Calculated properties

WHfSSe2Te (space group P3m1) / HSE06 / density of states within about 0.4 eV of the Fermi level 0.169 states/eV per atom
trigonal CuO6Zn5 (space group P3m1, trigonal) / LAK / density of states within about 0.4 eV of the Fermi level 0.151 states/eV per atom / spin polarisation near the Fermi level -77.59 % / largest spin moment on one atom 0.657 μB